wurtzite Si₀.₅Ge₀.₅ in P6₃mc (strained +1.2% in shear between [112̄0] and [0001]) was studied in Tersoff (force field), where its strain energy per atom equals 0.491 meV per atom and its shear stress component equals 0.615 GPa.

hexagonal Ru₆GeSi₂ in P6̄2m was studied in r²SCAN, where its formation energy per atom equals -0.2 eV atom⁻¹.

Within r2SCAN+D3(BJ), rhombohedral InBi₃Se₆ in R3m is found to have a lowest zone-center optical phonon frequency (negative if imaginary) of 16.39 cm^-1.

rhombohedral CaCAs₂ in R3̄m was studied in PBEsol (remark: doubtful), where its average electronic part of the relative permittivity equals 11.26 and its n∞ (orientational average) equals 3.355.

Within r²SCAN, hexagonal SnHf₂ in P6₃/mmc is found to have a Drude ħω_p (rms average over x, y and z) of 2.493 eV, an intraband plasma energy for polarisation parallel to the basal plane of 1.988 eV, a Drude ħω_p (c-axis component) of 3.277 eV, a directionally averaged resistivity–mean free path product of 38.50 10⁻¹⁶ Ω m², a resistivity–mean free path product in the basal plane of 54.36 10⁻¹⁶ Ω m² and a ρ0 × λ (∥ c) of 24.31 10⁻¹⁶ Ω m².

tetragonal B₂NP in P4̄m2 (+1.5% equibiaxial strain in (110)) was studied in PET-OMat-S (machine-learned potential), where its lowest zone-center optical phonon frequency (negative if imaginary) equals 257.3 cm^-1.

tetragonal Cu₂ZrCa in P4/mmm was studied in r²SCAN, where its electronic density of states near the Fermi level (within about 0.2 eV) equals 0.875 states/eV per atom, its Drude ħω_p (rms average over x, y and z) equals 4.141 eV, its intraband plasma energy for polarisation parallel to the basal plane equals 4.813 eV, its directionally averaged resistivity–mean free path product equals 12.69 10⁻¹⁶ Ω m², its resistivity–mean free path product in the basal plane equals 9.609 10⁻¹⁶ Ω m² and its ρ0 × λ (∥ c) equals 35.32 10⁻¹⁶ Ω m².

trigonal AlYN₂ in P3m1 was studied in QSGW, where its calculated bandgap energy equals 3.4 eV.

Within r²SCAN, fergusonite NbLaO₄ in C2/c (+1.6% uniaxial deformation along [001], cell otherwise fixed) is found to have an ε(0) of 22. In experiments on unstrained NbLaO4 (C2/c), the static permittivity is 19.3 (microwave dielectric ceramic).

orthorhombic ordered BaS₀.₂Se₀.₈ in Immm (uniaxial [010] strain of +2.4%) was studied in r2SCAN+D3(BJ)+SOC, where its calculated min. direct gap equals 2.472 eV.

MgAuZn2Se4 in I-42m was studied in PET-OMAD-S (machine-learned potential), where its lowest zone-center optical phonon frequency (negative if imaginary) equals 36.50 cm^-1.

Within r²SCAN, rhombohedral ordered Hf₀.₅Zr₀.₅Ge in R3̄m is found to have an ab-plane electron-phonon resistivity at 300 K of 28.84 μΩ cm, a phonon-limited resistivity along the c axis at 300 K of 27.44 μΩ cm, an e-ph coupling constant of 0.197 and an average distance an electron travels between collisions at 300 K of 13.92 nm.